| formula | space group | system | functional | remark | result |
|---|---|---|---|---|---|
| substrate-free Hf0.5Zr0.5O2 film 12 cation layers thick, cut parallel to the (011) plane of the antipolar Pbca crystal | - | indexed on a 10.0 × 5.2 × 5.1 Å cell, Hf and Zr in alternate planes, bare | one-shot HSE06 on r2SCAN+rVV10 orbitals and geometries | this method missed its lab check; the k-mesh can miss a band edge | ionisation energy (from the bulk band edge, face with the higher vacuum level) 7.67 eV; ionisation energy (from the bulk band edge, face with the lower vacuum level) 7.54 eV |
| V_O defect in the interface region of a-HfO2 on a-Al2O3 | - | 0.9 Å into the amorphous HfO2 from interface 1 | HISS | one site in one model; a metastable level in HSE06; a nearby site is lower; a lower state of another sort isn't counted; the same calculation in HSE06 missed its lab check | transition level above valence band of amorphous HfO2 (+1/0) 3.80 eV |
| In1 P1 | - | Sn–H defect pair (Sn_In–H_i), in its lowest form at each charge | HSE06 | - | lowest principal value of the elastic dipole (positive if it expands the crystal) (charge 0) 1.9 eV; middle principal value of the elastic dipole (positive if it expands the crystal) (charge 0) 1.9 eV; highest principal value of the elastic dipole (positive if it expands the crystal) (charge 0) 7.9 eV |
| amorphous mixed oxide of indium, gallium and zinc in the atomic proportions 2:1:3 | - | In atom (bonded to 5 O; to 6 O without the defect; 2.49 Å from the defect) at an O vacancy holding two H (charge +2; as one H on metal and a hydroxyl; the missing O was bonded to 4 In; nearest metals In at 2.2 Å, In at 2.2 Å, In at 2.5 Å, Zn at 3.0 Å and In at 3.1 Å) | r2SCAN | not checked against measurements; a learned potential made the glass; includes a lasting rearrangement of the glass; without the cell's charged background, about 0.2 eV higher per unit of positive charge; with the core hole its sign may differ | initial-state In 1s binding-energy shift (relative to its element's mean in the defect-free film) 0.06 eV; initial-state In 1s binding-energy shift (relative to the same atom without the defect) 0.22 eV |
| reaction AlCpCl* → Al(Cp)* + Cl* on Al/Ru-terminated RuAl(110) | - | - | harmonic transition-state theory on rev-vdW-DF2 | this method missed its lab check on barriers; an adsorbate's ring lies on the surface, and has nearly left its metal | log10 of the forward rate constant in s⁻¹ (200 °C) 7.8; log10 of the forward rate constant in s⁻¹ (300 °C) 8.5; log10 of the forward rate constant in s⁻¹ (400 °C) 9.1; log10 of the backward rate constant in s⁻¹ (300 °C, per site at unit coverages) 12.4 |
| monolayer GaS on a polar monolayer of CuBiP2S6 | - | √3×√3 on 1×1 cells, rotated by 30°, the polar layer strained to fit, the polar layer's dipole towards GaS, which lies on its side with the Cu | optB86b-vdW | not checked against measurements | valence band maximum relative to the vacuum above -5.980 eV; conduction band minimum relative to the vacuum above -3.952 eV |
| orthorhombic C1 N4 Si2 | Aea2, no. 41 | substitutional Re impurity at the Si site | HSE06 | spin-orbit coupling matters here, and is left out; less sure for a partly filled d or f shell; the carriers may be the host's own; a charge may not be stable; the host's gap may be too narrow | transition level above valence band (-1/-3) 4.51 eV; transition level below conduction band (-1/-3) 1.27 eV |
| cubic Mg1 Se4 Zn3 | P-43m, no. 215 | substitutional Rh impurity at the Zn site, an ordered alloy, with the pure elements as reservoirs | HSE06 | a hybrid suits this metal reservoir poorly; not checked against measurements | formation energy with Fermi level in mid gap 2.03 eV; most stable charge with Fermi level in mid gap 0.00 e; formation energy with Fermi level at valence band top (charge +1) 1.64 eV; formation energy with Fermi level at valence band top (charge 0) 2.03 eV; formation energy with Fermi level at valence band top (charge -1) 4.10 eV |
| O vacancy near an interface of the HfO2/SiO2/Si(110) stack | - | 0.9 Å into the amorphous HfO2 from interface 2, the first interface of SiO2 with HfO2, total charge +1, reaction: H in the O vacancy → the vacancy + H on a nearby anion | HISS | one path at one site in one model; the products have a lower arrangement; not checked against measurements | reverse barrier 1.54 eV; reaction energy (final less initial state) 1.84 eV |
| zinc-blende GaAs | F-43m | Tc on Ga's site, in its lowest form at each charge | r2SCAN | - | transition level above valence band (+1/0) 0.04 eV; pressure coefficient of the transition level's height above the valence band (+1/0) -16 meV/GPa; pressure coefficient of the transition level's depth below the conduction band (+1/0) 127 meV/GPa |
| amorphous mixed oxide of indium, gallium and zinc in the atomic proportions 1:4:1 | - | O atom (bonded to 3 Ga; 3.07 Å from the defect) at an O vacancy (charge +2; the missing O was bonded to 1 In and 2 Ga; nearest metals Ga at 2.1 Å, In at 2.1 Å, Ga at 2.6 Å, Ga at 3.0 Å and In at 3.5 Å) | r2SCAN | such values missed their lab check; a learned potential made the glass | quadrupole coupling C_Q of ¹⁷O 6.73 MHz; field-gradient asymmetry η 0.12 |
| amorphous Ga-Zn-O with Ga:Zn = 1:1 | - | O atom (bonded to 2 Ga and 1 Zn; 3.54 Å from the defect) at an O vacancy with one H 2.5 Å away (charge -1; as H on metal; the missing O was bonded to 1 Ga and 2 Zn; the metals nearest to the vacant site are Ga at 1.6 Å, Zn at 1.7 Å, Zn at 2.2 Å, Ga at 2.9 Å and Ga at 3.3 Å) | r2SCAN | not checked against measurements; a learned potential made the glass; metals trap two of the electrons; without the cell's charged background, about 0.2 eV higher per unit of positive charge; with the core hole its sign may differ | initial-state O 1s binding-energy shift (relative to its element's mean in the defect-free film) -0.17 eV; initial-state O 1s binding-energy shift (relative to the same atom without the defect) -0.07 eV |
| alpha-As2Se3 | - | substitutional Sc impurity at the As site, on the 4e site with 3 Se neighbours at a mean 2.42 Å | HSE06 | a charge may not be stable; a further charge may be stable | highest stable charge 2 e; lowest stable charge -1 e |
| perovskite (BaTiO3)_8 cell with Zn occupying 1 and Nb occupying 2 of the Ti positions | - | lowest arrangement found, stress-free, space group Cm, pseudocubic axes a ≤ b ≤ c | PBEsol | not checked against measurements | lattice constant a 4.016 Å; lattice constant b 4.028 Å; lattice constant c 4.028 Å; volume per formula unit 65.17 Å³; mean bond angle at the anions that join octahedra 174.0 degrees; largest deviation of a cell angle from 90° 0.1 degrees |
| monoclinic HfO2 | P21/c, no. 14 | La–Sn defect pair (La_Hf–Sn_Hf), charge 0, spin 1/2, about C1 symmetry, nucleus: La with 7 O at 2.23 to 2.48 Å, part of the defect, 4.45 Å from the atom with the most spin | HSE06 | the isotropic part lacks core polarization | isotropic ¹³⁹La hyperfine coupling a 86.9 MHz; axial ¹³⁹La hyperfine coupling b (A∥ = a + 2b) 24.0 MHz |
| fluorinated (111) facet of bixbyite In2O3 carrying 3.4 F per square nanometre | - | reaction In* + 3 F* + 2 iPrOH(g) → In vacancy + InF(OiPr)2(g) + 2 HF(g) at a top In atom (originally bonded to 3 O and 3 F), 1.78 nm² cell | HSE06-D3(BJ)//r2SCAN+rVV10 | r2SCAN+rVV10 missed its lab check on which materials etch | overall reaction energy per atom removed 6.59 eV |
| Si4O5N2 on a Si(001) substrate | - | Si dangling bond (backed by three Si, a centre of the Pb family) with Sb in place of the Si near the interface, 0.9 Å into the Si from interface 1 | HISS | one site in one model; not checked against measurements | passivation reaction energy (negative if exothermic) exchanging atoms with rhombohedral Sb and Si (Fermi level at mid-gap of Si) -0.43 eV |
| MoC | P-6m2 | dissolved Au, rich limits set by the pure elements or spontaneous vacancies, ignoring other compounds | optB86b-vdW on r2SCAN geometries | the same calculation in r2SCAN missed its lab check; this route is in doubt | equilibrium activation energy of diffusion by C vacancies, from its most stable site (Mo-rich) 6.96 eV; equilibrium activation energy of diffusion by C vacancies, from its most stable site (C-rich) 8.31 eV |
| amorphous mixed oxide of indium, gallium and zinc in the atomic proportions 3:1:2 | - | H on metal at an O vacancy holding two H (charge 0) | r2SCAN | such values missed their lab check, which had only other elements; a learned potential made the glass; some sites include a lasting rearrangement of the glass | size of the quadrupole coupling C_Q of ²H (mean over 16 sites) 0.057 MHz; size of the quadrupole coupling C_Q of ²H (lowest of 16 sites) 0.024 MHz; size of the quadrupole coupling C_Q of ²H (highest of 16 sites) 0.088 MHz; scatter (1σ) of the size of the quadrupole coupling C_Q of ²H (over 16 sites) 0.016 MHz; size of the quadrupole coupling C_Q of ²H (mean over the 6 sites where it's bonded to 2 In) 0.055 MHz; size of the quadrupole coupling C_Q of ²H (mean over the 3 sites where it's bonded to 1 In and 1 Zn) 0.068 MHz |
| acetylacetonate (acac) adlayer on Rh(100) | - | 1.16 nm² cell, acac: acetylacetonate | rev-vdW-DF2 | - | work function (3.4 per nm²) 3.39 eV; mean Bader charge per adsorbate (3.4 per nm²) -0.78 e; work function (4.3 per nm²) 4.34 eV; mean Bader charge per adsorbate (4.3 per nm²) -0.52 e |
| the second transition state in the aqueous cleavage of the Hf-O bond of Hf(OH)3-OHf(OH)3 (a cluster model of HfO2) by oxalic acid | - | 3 further explicit waters, etchant at 1 mol/L, a path on which the metal first binds the new group; at this point: Hf-O forms | ωB97M-V/SMD//B3LYP-D4 | - | Hf-O Wiberg bond order (bond to the leaving group) 0.59; Hf-O Wiberg bond order (forming bond) 0.06 |
| cubic Pt | Fm-3m, no. 225 | large single-layer 2D island on the (111) terrace, unreconstructed, Wulff shape at 0 K from the A step (close-packed, with a square microfacet), the B step (close-packed, with a triangular microfacet) and the open step along [11-2] | RPBE on rescaled PBEsol geometries | the same calculation in r2SCAN+rVV10 missed its lab check | ratio of the island's greatest width to its least 1.15; share of the island's perimeter (taken by the A step) 14 %; share of the island's perimeter (taken by the B step) 86 %; share of the island's perimeter (taken by the open step along [11-2]) 0.0 % |
| beta-Ga2O3 | C2/m, no. 12 | Al–Zn defect pair (Al_Ga–Zn_Ga), charge -1, on the Ga site with 6 O at 1.94 to 2.07 Å, atom: O with 1 Ga at 1.81 Å, 1 Al at 1.84 Å and 1 Zn at 2.03 Å, 1.8 Å from the defect | r2SCAN ΔSCF | such values missed their lab check | core-level O 1s binding-energy shift (relative to the same site in the perfect crystal) -0.87 eV; core-level O 1s binding-energy shift (relative to the mean over O's sites in the perfect crystal) -1.09 eV; initial-state part of the O 1s shift (relative to the same site in the perfect crystal) -1.03 eV; final-state (screening) part of the O 1s shift (relative to the same site in the perfect crystal) 0.16 eV |
| Ga1 In1 O4 Zn1 | - | O knock-on, layered, Ga/Zn-ordered structure, axes b < a < c, bonded to 2 Ga and 2 Zn, 182-atom cell at 0 K, kicked along [0.08 1 0.03], 40° from pointing at a bonded neighbour, on a line that passes 0.6 Å from the O atom 3.2 Å ahead, one trajectory after a recoil of 17.2 eV | PBEsol on r2SCAN geometries | not checked against measurements | energy stored in the relaxed damage 5.20 eV |